Cr3N7Ti2Zr2 (space group R3m, #160) | PBEsol+DMFT | largest lasting moment of a d shell in the paramagnet 2.585 μB | largest instantaneous moment of a d shell 2.889 μB
Ge2Hf3 (space group P4/mbm, #127), point defect Ru(Hf) (6-fold site), site fraction 1/18 | r2SCAN+D3(BJ)-ATM | substitution energy 1.71 eV
Pt5Ta, (110) thin film, slab thickness ca. 14 Å, Miller indices {311} in the underlying cubic lattice, Rh substitution at the outermost Pt positions | hybrid DFT (HSE06) | computed band gap 0.00 eV
CuIrRu, (101) thin film, thickness ~10 Å, Rh replacing the outermost Cu atoms | hybrid DFT (HSE06) | density of states within about 0.2 eV of the Fermi level 0.698 states/eV per atom
CuHfZn (10-10) surface (space group P-62m, #189), 11.7 Å slab | DFT (r2SCAN) | density of states within about 0.2 eV of the Fermi level 0.747 states/eV per atom
Cl6K2LiSc (space group I4/m, #87) | MACE-MPA-0+D3(BJ) (machine-learned potential) | lowest optical phonon at the zone centre (negative if imaginary) 32.24 cm⁻¹
Hf3Sb3Ti2 (space group P63/mcm, #193) | DFT (r2SCAN) | lattice constant a 8.219 Å | lattice constant c 5.515 Å
copper metasilicate (space group Pmma, #51) | SOGGA (remark: not the ground state) | largest spin moment on one atom 0.637 μB
Ca3Ge2In4 (space group P31m, #157), point defect V(In)^{0} (9-fold site), 27-atom supercell, elemental reference states | DFT (r2SCAN) (remark: doubtful) | formation energy 0.37 eV
Cs2Pb2STe2 (0 1 0) surface (space group C2/m, #12), 13.1 Å slab | hybrid DFT (HSE06) | computed smallest direct gap 1.476 eV
L12 Pd3Y (1 1 1) surface (space group Pm-3m, #221), 11.7 Å slab | r2SCAN+SOC | computed band gap 0.00 eV [expt.: bulk Pd3Y (Pm-3m): band gap 0 eV (a metal, no gap)]
Au2PdSn4 (0 1 0) surface (space group C2/m, #12), 4.2 Å slab | DFT (r2SCAN) | work function 4.68 eV
ScZr6N8 (space group Fm-3m), neutral N vacancy (5-fold site), 30-atom cell | DFT (PBEsol) | density of states within about 0.4 eV of the Fermi level 0.220 states/eV per atom
SrCa2Te3 (space group Immm), (010) surface, 6.4 Å film | DFT (PBEsol) | surface energy 0.32 J/m²
CaCu3Ir4O12 (space group Im-3, #204), point defect Ni(Cu), site fraction 1/6 | DFT (r2SCAN) | density of states within about 0.4 eV of the Fermi level 0.653 states/eV per atom
CuNiPd6 (space group P4/mmm, #123), point defect Ni(Pd)^{0} (next to 2 Cu, 2 Ni and 8 Pd), 32-atom simulation cell | DFT (r2SCAN) | mean outward shift of the defect site's first shell of neighbours -0.040 Å